The Ga–Ti complex (Ga_Si–Ti_Si) in 4H-SiC (4H polytype, charge 0, spin 1/2, on the hexagonal site of Si and the quasi-cubic site of Si, about Cs symmetry, nucleus: C with 4 Si at 1.87 to 1.89 Å, 2.99 Å from the atom with the most spin, mean of 2 alike) was studied in PBEsol on HSE06 geometries (remark: probably depends on the cell's size), where its isotropic ¹³C hyperfine coupling a equals 1.39 MHz, its axial ¹³C hyperfine coupling b (A∥ = a + 2b) equals 2.54 MHz and its net spin on the atom (in its Voronoi cell) equals 0.023 electrons.

Within HSE, substitutional Se in diamond (C) (charge -1, spin 1/2, about Cs symmetry, nucleus: C with 4 C at 1.51 to 1.55 Å, 3.78 Å from the atom with the most spin, mean of 2 alike) (remark: this charge is never the stable one; probably depends on the cell's size) is found to have an isotropic ¹³C hyperfine coupling a of 27.0 MHz, an axial ¹³C hyperfine coupling b (A∥ = a + 2b) of 1.03 MHz, a net spin on the atom (in its Voronoi cell) of 0.012 electrons, a net s spin on the atom (in its PAW sphere) of 0.004 electrons and a net p spin on the atom (in its PAW sphere) of 0.006 electrons.